SG4 run on TiRu3RhAl3 intermetallic in #99, (110)-oriented surface, 10.6 Å slab finished: work function φ = 4.62 eV
AM05 run on Sr3Ti2O6 in I4/mmm, (101) surface, 7.6 Å film finished: work function φ = 0.81 eV
r2SCAN+D3(BJ) run on rhodium zinc antimonide Rh4Zn3Sb in #139, (100)-oriented surface, 10.8 Å slab finished: work function φ = 4.73 eV
HSE06 hybrid DFT run on niobium tungsten molybdenum sulfide Nb2WMo2S10, Re_Mo center (site 2 of 2) in a sheet, substituted fraction x = 1/4 finished: work function φ = 6.06 eV
r2SCAN+D3(BJ) run on TaSn3S2Se6 in P2/m, sheet, 2 layers (remark: doubtful) finished: work function φ = 5.45 eV
r2SCAN meta-GGA run on Ca3PdAl3Ge2 in P-62m, (10-10) surface, 18.0 Å film finished: work function φ = 2.99 eV
HSE06 hybrid DFT run on (100) CoLaBN surface in #129, 16.6 Å slab finished: work function φ = 2.78 eV
GGA-PBEsol run on HgCd2 intermetallic in #139, (001)-oriented surface, 4.3 Å slab finished: work function φ = 4.16 eV
GGA-PBEsol run on vanadium, (0001) slab, roughly 11 Å in thickness, outermost V sites occupied by Mn finished: work function φ = 4.49 eV
GGA-PBEsol run on WPt3Cu2 intermetallic in #123, (110)-oriented surface, 3.9 Å slab finished: work function φ = 5.18 eV
MS1 run on SrTl intermetallic, (110) slab, roughly 8 Å in thickness, outermost Sr sites occupied by Ba finished: work function φ = 2.79 eV
GGA-PBEsol run on strontium palladium phosphide SrPdP in #194, (11-20)-oriented surface, 6.1 Å slab finished: work function φ = 3.36 eV
GGA-PBEsol run on FePt2Ga in I4/mmm, (100) surface, 3.9 Å film finished: work function φ = 4.98 eV
GGA-PBEsol run on Co4ZnAl5 intermetallic in #123, (110)-oriented surface, 8.0 Å slab finished: work function φ = 4.80 eV
r2SCAN+SOC run on Au3In in Pmmn, (001) surface, 15.4 Å film finished: work function φ = 4.69 eV
GGA-PBEsol run on nickel monosilicide, (001) slab, roughly 8 Å in thickness, outermost Ni sites occupied by Pd finished: work function φ = 4.62 eV
GGA-PBEsol run on iridium cobalt germanide IrCoGe4 in #123, (101)-oriented surface, 13.3 Å slab finished: work function φ = 4.70 eV
HSE06 hybrid DFT run on (001) Si3C surface in #63, 5.0 Å slab (remark: doubtful) finished: work function φ = 4.92 eV
HSE06 hybrid DFT run on copper iron antimonide CuFeSb, (100) slab, thickness ≈ 8 Å (remark: doubtful) finished: work function φ = 4.47 eV
r2SCAN meta-GGA run on lithium niobium fluoride Li2NbF6 in #162, (10-10)-oriented surface, 17.1 Å slab (remark: doubtful: a missing or small moment may come from starting with too little spin, or none) finished: work function φ = 2.80 eV
r2SCAN+SOC run on RhPt8Al2 intermetallic in #12, (001)-oriented surface, 17.7 Å slab finished: work function φ = 4.83 eV
r2SCAN meta-GGA run on NiAgCu5 in I4mm, (100) surface, 5.3 Å film finished: work function φ = 4.39 eV
r2SCAN+rVV10 run on manganese platinum selenide MnPtSe4 in #12, 2D form, 2-layer-thick film (remark: not the ground state) finished: work function φ = 5.39 eV
r2SCAN+SOC run on SrMg2In6 in Immm, (100) surface, 6.7 Å film (remark: doubtful: the cells may differ in a second way, such as a distortion that only some of them made, so their differences needn't come from the stated change) finished: work function φ = 3.63 eV
GGA-PBEsol run on calcium digermanide, (11-20) slab, thickness ≈ 10 Å finished: work function φ = 3.69 eV
HSEsol run on Mg2Rh3In intermetallic in #65, (010)-oriented surface, 13.2 Å slab finished: work function φ = 4.40 eV
GGA-PBEsol run on MgPd8 intermetallic in #139, (100)-oriented surface, 4.1 Å slab finished: work function φ = 4.68 eV
r2SCAN+SOC run on (110) ordered Hf0.25Zr0.75N surface in #123, 4.5 Å slab finished: work function φ = 2.72 eV
HSE06 hybrid DFT run on (001) ordered RhAs0.5Sb0.5 surface in #14, 8.7 Å slab finished: work function φ = 4.75 eV
HSE06 hybrid DFT run on La2Pd2In in P4/mbm, (100) surface, 11.7 Å film finished: work function φ = 2.77 eV
GGA-PBEsol run on Au3Ag2In intermetallic in #59, (100)-oriented surface, 7.2 Å slab finished: work function φ = 4.82 eV
r2SCAN meta-GGA run on palladium aluminum germanide Pd7AlGe2 in #139, (100)-oriented surface, 6.0 Å slab finished: work function φ = 4.70 eV